First-principles data

Crystal & Symmetry & Case & Theory & Calculated lowest direct bandgap [eV] \\
\hline
LiCd2GaTe4 & #121 & at p = 6 GPa & N12 & 1.630 \\
Sc3In2GaN6 & P3m1 & +1.12% shear strain between [1-100] and [0001] & optPBE-vdW & 1.208 \\
MgIn2SeS3 & P1 & +1.2% uniaxial strain along [100] & r2SCAN0+SOC & 3.630 \\
Ag2HgO4 & I41/a & - & N12 & 0.839 \\
SrCaAgBi & #216 & fixed SrCaAgSb cell & HSE06 & 0.225 \\
Ti3N4 & C2/m & - & HSEsol & 1.234 \\
TlF & #129 & at p = 0.5 GPa & rVV10 & 2.680 \\
Ga2AlP2As & Imm2 & +3% biaxial strain in the (010) plane & r²SCAN & 1.637 \\